Calculated properties

According to PET-OMat-S (machine-learned potential), Al2 Pt3 Ti1 [No. 164] has an elastic constant C44 of 33.40 GPa.
According to PET-OMat-S (machine-learned potential), D023 TiAl3 has an elastic constant C44 of 72.90 GPa, a Poisson's ratio (Hill average) of 0.214, a longitudinal speed of sound in a polycrystal of 7.589 km/s, a transverse speed of sound in a polycrystal of 4.577 km/s and an elastic Debye temperature of 600.4 K.
As measured, MnNi3 (Pm-3m) has an ordered moment of 3.2 μB (for Mn, ordered alloy). According to DFT (PBE), L12 MnNi3 [No. 221] has an elastic constant C44 of 130.7 GPa, a largest spin moment on one atom of 3.241 μB, a Drude plasma energy (mean over directions) of 5.147 eV, a resistivity times mean free path, ρλ (mean over directions) of 7.938 10⁻¹⁶ Ω m², a Poisson's ratio (Hill average) of 0.276 and a longitudinal speed of sound in a polycrystal of 5.867 km/s.
At the SevenNet-l3i5 (machine-learned potential) level, Ag2ClF [P4/mmm] shows an elastic constant C44 of 1.52 GPa, a Poisson's ratio (Hill average) of 0.456, a longitudinal speed of sound in a polycrystal of 2.954 km/s, a transverse speed of sound in a polycrystal of 0.837 km/s and an elastic Debye temperature of 106.3 K.
At the MACE-MPA-0 (machine-learned potential) level, As1 Ga3 P2 [No. 156] (in the In3P2As lattice) shows an elastic constant C44 of 25.62 GPa, a Poisson's ratio (Hill average) of -0.021, a longitudinal speed of sound in a polycrystal of 3.934 km/s, a transverse speed of sound in a polycrystal of 2.809 km/s and an elastic Debye temperature of 299.5 K.
According to MACE-MPA-0 (machine-learned potential), LuBiIn2O6 [P-3m1] has an elastic constant C44 of 62.02 GPa, a Poisson's ratio (Hill average) of 0.338, a longitudinal speed of sound in a polycrystal of 5.141 km/s, a transverse speed of sound in a polycrystal of 2.544 km/s and an elastic Debye temperature of 346.5 K.
At the PET-OMat-S (machine-learned potential) level, GeSi14C [P3m1] shows an elastic constant C44 of 50.43 GPa, a Poisson's ratio (Hill average) of 0.233, a Vickers hardness (empirical estimate) of 8.626 GPa, a longitudinal speed of sound in a polycrystal of 7.994 km/s, a transverse speed of sound in a polycrystal of 4.719 km/s and an elastic Debye temperature of 580.0 K.
According to MACE-MPA-0 (machine-learned potential), Nb1 O6 Sc1 Sr2 [No. 123] has an elastic constant C44 of 78.82 GPa.
At the PET-OMat-S (machine-learned potential) level, Co6 P4 Zn1 [No. 187] shows an elastic constant C44 of 74.99 GPa, a Poisson's ratio (Hill average) of 0.319, a longitudinal speed of sound in a polycrystal of 6.545 km/s, a transverse speed of sound in a polycrystal of 3.374 km/s and an elastic Debye temperature of 501.7 K.
At the PET-OMAD-S (machine-learned potential) level, Ga1 In1 N3 Sc1 [No. 164] shows an elastic constant C44 of 93.60 GPa, a Poisson's ratio (Hill average) of 0.270, a longitudinal speed of sound in a polycrystal of 6.923 km/s, a transverse speed of sound in a polycrystal of 3.884 km/s and an elastic Debye temperature of 577.9 K.
At the PET-OMAD-S (machine-learned potential) level, Al1 In1 N4 Sc2 [No. 156] shows an elastic constant C44 of 55.06 GPa.
At the SevenNet-0 (machine-learned potential) level, MnHgSeTe [P3m1] (remark: not the ground state) shows an elastic constant C44 of 7.66 GPa, a Poisson's ratio (Hill average) of 0.407, a longitudinal speed of sound in a polycrystal of 2.976 km/s, a transverse speed of sound in a polycrystal of 1.178 km/s and an elastic Debye temperature of 125.8 K.